Computed values

Q: What does rev-vdW-DF2 give for FeNiSSe (space group Pmm2, orthorhombic) ((001) biaxial strain, ε = +2%)?
A: The a-axis lattice constant is 3.748 Å, the lattice parameter b is 3.762 Å, the lattice parameter c is 4.988 Å, the calculated density is 5.327 g/cm3, the mean nearest-neighbor separation is 2.249 Å and the shortest Fe–neighbor distance in the first coordination shell is 2.214 Å.

Task: estimate the GGA-PBEsol result for Rb2Mg8YLuSb8 (space group C2/m) (+1% biaxial strain in the (001) plane).
Answer: a-axis lattice constant 15.37 Å, lattice parameter b 9.409 Å, lattice parameter c 11.11 Å, calculated density 4.537 g/cm3, mean nearest-neighbor separation 2.917 Å and shortest Mg–neighbor distance in the first coordination shell 2.798 Å

Task: estimate the r²SCAN result for LiAgCl2 (space group R-3m, rhombohedral).
Answer: a-axis lattice constant 3.750 Å, lattice parameter c 18.93 Å, calculated density 4.012 g/cm3, mean nearest-neighbor separation 2.638 Å, shortest Ag–neighbor distance in the first coordination shell 2.768 Å and maximum first-shell Ag–neighbour separation r_max 2.768 Å

Q: What does PBE+D3(BJ) give for BiSb3Se4Te2 (space group Pm) (+1.6% biaxial strain in the (001) plane)?
A: The a-axis lattice constant is 7.295 Å, the lattice parameter b is 4.201 Å, the lattice parameter c is 9.706 Å, the calculated density is 6.604 g/cm3, the mean nearest-neighbor separation is 2.866 Å and the shortest Bi–neighbor distance in the first coordination shell is 2.913 Å.

Q: What does GGA-PBEsol give for an isolated sheet of ordered In0.5Ga0.5Se0.5Te0.5?
A: The a-axis lattice constant is 4.008 Å, the mean nearest-neighbor separation is 2.619 Å, the thickness between the outermost atoms is 5.206 Å, the shortest In–neighbor distance in the first coordination shell is 2.602 Å and the maximum first-shell In–neighbour separation r_max is 2.779 Å.

Q: What does GGA-PBEsol give for ordered In0.125Ga0.5Al0.375Sb (space group R3m, rhombohedral) (under 1 GPa)?
A: The a-axis lattice constant is 4.349 Å, the lattice parameter c is 85.11 Å, the calculated density is 5.177 g/cm3, the mean nearest-neighbor separation is 2.647 Å, the shortest Al–neighbor distance in the first coordination shell is 2.653 Å and the maximum first-shell Al–neighbour separation r_max is 2.659 Å.

Experiment gives unstrained Zr0.5Ti0.5O2 (orthorhombic, Pbcn) a density of 5.15 g/cm³ (theoretical density from unit cell).
Q: What does GGA-PBE give for ordered Zr0.5Ti0.5O2 (space group I-4m2, tetragonal) ((001) biaxial strain, ε = +0.8%)?
A: The a-axis lattice constant is 3.951 Å, the lattice parameter c is 10.16 Å, the calculated density is 4.254 g/cm3, the mean nearest-neighbor separation is 2.001 Å, the shortest Zr–neighbor distance in the first coordination shell is 2.053 Å and the maximum first-shell Zr–neighbour separation r_max is 2.177 Å.

Q: What does PBE+U give for NiSb2F12 (space group I-42d, tetragonal)?
A: The a-axis lattice constant is 7.669 Å and the lattice parameter c is 16.38 Å.

Q: What does PBE+D3(BJ) give for ordered In0.25Ga0.75Se (space group P3m1, trigonal)?
A: The a-axis lattice constant is 3.833 Å, the lattice parameter c is 16.19 Å, the calculated density is 5.159 g/cm3 and the mean nearest-neighbor separation is 2.517 Å.

Q: What does GGA-PBE give for ZnSnO3 (space group C2/m, monoclinic) ((100) biaxial strain, ε = +0.8%)?
A: The a-axis lattice constant is 12.95 Å, the lattice parameter b is 3.303 Å, the lattice parameter c is 6.224 Å, the calculated density is 5.986 g/cm3, the mean nearest-neighbor separation is 1.991 Å and the shortest Zn–neighbor distance in the first coordination shell is 1.942 Å.

When unstrained SiO2 (α-tridymite, triclinic (pseudo-orthorhombic), P1) is measured, the density is 2.281 g/cm³.
Task: estimate the GGA-PBEsol result for SiO2 (space group P1, triclinic) ((001) biaxial strain, ε = +2%).
Answer: a-axis lattice constant 5.037 Å, lattice parameter b 7.252 Å, lattice parameter c 7.009 Å, calculated density 1.890 g/cm3, mean nearest-neighbor separation 1.625 Å and shortest O–neighbor distance in the first coordination shell 1.612 Å

Q: What does GGA-PBE give for Sm12Mn6Hg (space group Im-3, cubic)?
A: The a-axis lattice constant is 9.911 Å.